First-principles data

four-coordinate vacancy with one Mg neighbor in the polar phase of HfO₂ at a relative chemical potential Δμ(O) of −3 eV
functional: HSE06
remark: Fermi level 2 eV below the conduction edge
E^f: 2.57 eV

threefold vacancy beside Si in ZrO2 at Δμ(O) = −4.5 eV
functional: VASP (PBEsol, Makov-Payne)
remark: Fermi level 2 eV below the conduction edge
E^f: 0.330 eV